Simulation summary

formula; symmetry; system; theory; remark; result
CoSeBr; C2/m; nanosheet, 3 layers; HISS; -; "computed minimum vertical band gap 2.468 eV; directionally averaged hole effective mass (harmonic mean) 2.007 m₀"
K2NiF4-type Ca2SiO4; -; Se at the Si position (SeSi), 1 in 5; DFT-HSE06; -; energy of substitution 9.13 eV
Pu2O2S; P-3m1; (10-11) slab, 8.8 Å film; DFT-r2SCAN; doubtful: the cell isn't fully relaxed; electron affinity χ 2.23 eV
CsTl2NbTe4; I-42m; -; DFT-HSE06; -; mean atomic volume 41.2 A^3/atom
Zn3Cd3SnGe5As12; P1; -; MACE-MPA-0 (machine-learned potential); -; formation enthalpy -0.13 eV per atom
Pd2Te2SeS; P21; neutral S-on-Te antisite defect (STe) (site 1 of 2), 24-atom cell, from the pure elements; PET-OMat-S (machine-learned potential); doubtful: it includes the strain energy of another functional's geometry; formation energy E_f -0.34 eV
PdAgZn2; Fm-3m; (110) slab, 10.8 Å film; DFT-HSE06; -; computed band gap 0.00 eV
La3Pd2Sn4; C2/m; Lu at the La position (LuLa) (8-fold site), 1 in 12; MACE-MPA-0 (machine-learned potential); -; energy of substitution 0.82 eV
SrY2Ni4Ga2; C2/m; (001) slab, 7.8 Å film; DFT-HSE06; doubtful: it includes the strain energy of another functional's geometry; surface formation energy 1.44 J m⁻²
SrNi4P2; P42/mnm; (001) slab, 5.2 Å film; r²SCAN+rVV10; doubtful; density of states within about 0.2 eV of the Fermi energy 0.736 states/eV per atom
Ti2CoZn; P4/mmm; (110) slab, 8.5 Å film; SOGGA; -; "density of states within about 0.2 eV of the Fermi energy 1.036 states/eV per atom; spin polarization ratio near the Fermi energy 19.93 %; largest single-site spin moment (m_max) 0.897 μ_B"
NaNiO6I; P312; (11-20) slab, 7.4 Å film; DFT-PBEsol; -; largest single-site spin moment (m_max) 0.860 μ_B